Formula, Space group, Case, Theory, Remark, Defect formation energy [eV]
AlIn3N3Sb, Pmm2, "neutral antisite Sb on the Al sublattice, 32-atom simulation cell, with respect to the elemental phases", PBE+D4, -, 2.16
AlIn6As7, I-4m2, "neutral As self-interstitial, 28-atom simulation cell, with respect to the elemental phases", SevenNet-l3i5 (machine-learned potential), -, 2.10
MnS, R-3m, "neutral vacant Mn site, supercell of 28 atoms, under manganese-rich conditions", DFT (PBEsol), doubtful, 0.62
Sn4Ge7Si, P3m1, "neutral antisite Ge on the Sn sublattice (site 1 of 4), 36-atom simulation cell, with respect to the elemental phases", DFT (PBEsol), -, -0.08
HgCd3S3Se, P3m1, "neutral vacant Hg site, 32-atom simulation cell, with respect to the elemental phases", r2SCAN meta-GGA, doubtful, 2.80
GaIn3Te2Se2, P3m1, "neutral antisite Te on the Se sublattice (site 1 of 2), 32-atom simulation cell, with respect to the elemental phases", SevenNet-l3i5+D3(BJ) (machine-learned potential), -, 0.41
ordered Ge0.75Si0.25O2, C2/m, "neutral antisite Si on the Ge sublattice (site 2 of 2), 36-atom simulation cell, with respect to the elemental phases", DFT (PBEsol), -, -2.95
ScSi2NbTe8, Cm, "neutral vacant Si site (next to 1 Nb and 3 Te), 36-atom simulation cell, with respect to the elemental phases", RPBE, doubtful: it includes the strain energy of another functional's geometry, 0.98